First-principles data

r²SCAN+rVV10 run on Mo(CO)6/Ge(100)-(2×1) with OH and H on opposite ends of each dimer and every OH on the same side of the row, coverage 0.78 per nm², intact finished: shortest nonbonded O···Ge distance between adsorbate O and surface Ge = 2.98 Å, largest Mo-C bond length change upon adsorption = -0.025 Å